Calculated properties

r2SCAN on HSE06 geometries predicts that substitutional Mg on the Sn site (MgSn) in rutile SnO$_{2}$ (space group P4$_{2}$/mnm) (charge +1, spin 3/2, about Cs symmetry, nucleus: Sn with 6 O at 2.02 to 2.08 Å, 4.26 Å from the atom with the most spin, mean of 2 alike) (remark: a lower, rearranged state exists; the ground state is unsure; the isotropic part lacks core polarization) has a ¹¹⁹Sn isotropic hyperfine parameter of 13.8 MHz and an A$_{dip}$(¹¹⁹Sn) (A∥ = A$_{iso}$ + 2A_dip) of -0.19 MHz.